Simulation summary

At the r2SCAN+rVV10 level, orthorhombic In2Te3 (indium(III) telluride) (Imm2, #44) shows an elastic tensor component C44 of 18.6 GPa, an elastic tensor component C55 of 19.1 GPa and an elastic tensor component C66 of 6.6 GPa.

At the DFT (r2SCAN) level, Hf3ZrCo2 (Pmc21) shows a hafnium 5d density of states at the Fermi energy per eV per hafnium atom of 0.64, a zirconium 4d density of states at the Fermi energy per eV per zirconium atom of 0.72 and a cobalt 3d density of states at the Fermi energy per eV per cobalt atom of 0.55.

At the r2SCAN with spin–orbit coupling level, rhombohedral Sc2ZrNi9 (R-3m, #166) shows a m_L(Sc) with spins along the c direction of -0.002 Bohr magnetons, a m_L(Zr) with spins along the c direction of -0.003 Bohr magnetons, a scandium orbital moment m_orb for S ∥ a of -0.002 Bohr magnetons and a zirconium orbital moment m_orb for S ∥ a of -0.003 Bohr magnetons.

At the DFT (r2SCAN) level, Mo5CrGa2 (P-4m2) shows a λ at the reflectance dip of 400 nm and a reflectance R(λ_dip) of 56 %.